DFT results

crystal & space group & system & method & remark & result & observed \\
\hline
SnSiO4 & Cmmm & (010) surface, 12.9 Å film & DFT-HSE06 & - & theoretical lowest direct band-gap energy E$_{dir}$ 3.239 eV & - \\
ZrVMnOs & F-43m & (110) surface, 4.4 Å film & DFT-PBE & doubtful & electron work function 4.0 eV & - \\
(11$\bar{2}$0) InGaNAs surface & R3m & 5.6 Å slab & PBE+D3(BJ) & - & CBM depth below vacuum 4.5 eV & - \\
(110) Ni surface & - & 11.2 Å slab & DFT-PBE & - & electron work function 4.5 eV & work function 5.04 eV (fcc, single crystal, (110) face, photoemission) \\
ordered Cd$_{1.5}$Hg$_{1.5}$Zn$_{2}$BeS$_{6}$ & Cm & - & DFT-PBE & - & ΔE$_{f}$ -0.6 eV atom⁻¹ & - \\
Ca4AsSbO & I4mm & (100) surface, 4.6 Å film & DFT-PBE & - & valence band maximum below the vacuum level 2.7 eV & - \\
(11$\bar{2}$0) In$_{2}$GaAs$_{3}$ surface & P3m1 & 4.3 Å slab & DFT-PBE & - & average nearest-neighbor distance 2.534 angstrom; vertical distance between the film's topmost and bottommost nuclei 2.838 angstrom; minimum distance between any two atoms 2.434 angstrom & - \\
ordered Sn$_{0.25}$Si$_{0.25}$Ge$_{0.5}$ & Pmm2 & neutral vacant silicon site, 32-atom supercell, elemental reference states & PET-OMAD-S (machine-learned potential) & - & defect formation enthalpy ΔH$_{f}$ 1.4 eV & - \\
(11$\bar{2}$0) ordered ZnS$_{0.6}$Se$_{0.4}$ surface & R3m & 7.9 Å slab & RPBE & - & CBM depth below vacuum 3.3 eV & - \\
CoNi3Si2 & Pmc21 & - & rSCAN & - & near-Fermi-level density of states (DOS, window half-width ≈ 0.4 eV) 0.488 states/eV per atom & - \\
MgSn3O4 & Pmm2 & - & DFT (LDA) & without LO-TO splitting & highest phonon wavenumber at q = 0 (without LO–TO splitting) 616 1/cm & - \\
BiTeCl & P6$_{3}$mc & two-dimensional (2D) nanosheet, number of layers: 1 & DFT-r2SCAN & doubtful & CBM depth below vacuum 3.9 eV & - \\
BCT-ZnO & - & neutral oxygen self-interstitial, 32-atom supercell & DFT-PBEsol & - & maximum host-atom displacement 0.778 angstrom & - \\
Ge3Si3N8 & Cc & - & DFT-r2SCAN & doubtful: it includes the strain energy of another functional's geometry & ΔE$_{f}$ -0.7 eV atom⁻¹ & - \\
Hf2ZrSe6 & P-3m1 & neutral Hf-on-Zr antisite, 36-atom cell & HSE06@PBE & - & theoretical largest E$_{g}$ near the Fermi energy 0.925 eV; theoretical E$_{LUMO}$ − E$_{HOMO}$ 0.925 eV & - \\
AgNO$_{2}$ & Imm2 & two-dimensional (2D) nanosheet, 2-layer & HSE06@PBE & - & CBM depth below vacuum 4.9 eV & - \\
PbZnTe$_{2}$ & P6$_{3}$mc & - & DFT (LDA) & - & elastic modulus C$_{33}$ 34.28 GPa; elastic modulus C$_{44}$ 5.33 GPa; Poisson's ratio from the Hill-averaged bulk and shear moduli 0.313 & - \\
ordered GeAs$_{0.5}$P$_{0.5}$ & Cm & two-dimensional (2D) nanosheet, 2-layer & PBE+D3(BJ) & doubtful & valence band maximum below the vacuum level 4.9 eV & - \\
Mn2Sb & P4/nmm & (100) surface, 5.8 Å film & DFT-PBEsol & not the ground state & average nearest-neighbor distance 2.501 angstrom; vertical distance between the film's topmost and bottommost nuclei 3.988 angstrom; minimum distance between any two atoms 2.336 angstrom & - \\
In2SbGa6Al3P12 & C2 & - & DFT-r2SCAN & doubtful: the cell and its end members may not have kept one structure & enthalpy of mixing ΔH$_{mix}$ from the Amm2 end members InGa$_{2}$AlP$_{4}$ and SbGa$_{2}$AlP$_{4}$ 14.19 meV atom⁻¹ & - \\
Ag$_{4}$B$_{3}$C & P$\bar{6}$m2 & - & DFT-PBEsol & - & ΔE$_{f}$ 0.6 eV atom⁻¹ & - \\
CuPt-ordered GaInAs2 & R3m & neutral In vacancy, 28-atom cell & DFT-r2SCAN & - & average nearest-neighbor outward relaxation at the defect site -0.353 angstrom; maximum host-atom displacement 0.434 angstrom & - \\
(001) ordered Ge$_{0.5}$Si$_{0.5}$O$_{2}$ surface & P2$_{1}$/c & 9.3 Å slab & DFT-r2SCAN & - & CBM depth below vacuum 4.3 eV & - \\
Bi$_{2}$O$_{2}$S & I4/mmm & - & revPBE & - & theoretical lowest direct band-gap energy E$_{dir}$ 1.657 eV & - \\